{"formula": "(OH + H)/Si(100)-(2×1) (one pair per dimer, all OH on one side of the row)", "case": "C atom (in a molecule with no bond to the surface; bonded to 2 O and C) of intact adsorbed EtCOOH, coverage 0.85 per nm²", "xc": "HSE06 ΔSCF on r²SCAN+rVV10 geometries", "remark": "the surface is metastable, as it has a lower form; at best metastable, as a reacted form is lower; less sure, as electrons probably drifted into a level that the hole pulls down", "C 1s binding energy (referenced to the vacuum level of the adsorbate-free surface, calibrated to one measured line) [eV]": 293.71}
{"formula": "fluorinated m-HfO2(001) with 7.6 bridging F/nm²", "case": "C atom (bonded to 2 O) of intact adsorbed CO2, coverage 0.95 per nm²", "xc": "PBEsol ΔSCF on r²SCAN+rVV10 geometries", "remark": "its lab check passed, but had no case like this; one of several forms of this termination; the surface is metastable, as it has a lower form; less sure, as electrons probably drifted into a level that the hole pulls down", "C 1s binding energy (referenced to the vacuum level of the adsorbate-free surface, calibrated to one measured line) [eV]": 296.82}